Calculated properties

Task: estimate the rev-vdW-DF2 result for TeBr2 in P42/mnm.
Answer: hole mass (harmonic mean over directions) 0.572 m_e